Simulation summary

Calculations on clean, flat Si-terminated C49-TiSi₂(010) surface (cleaved so that the top layer lies 1.99 Å above the next layer, (Ti), 1×1 cell) with r²SCAN yield a top interlayer relaxation Δd12 (negative = contraction) of 6.5 %.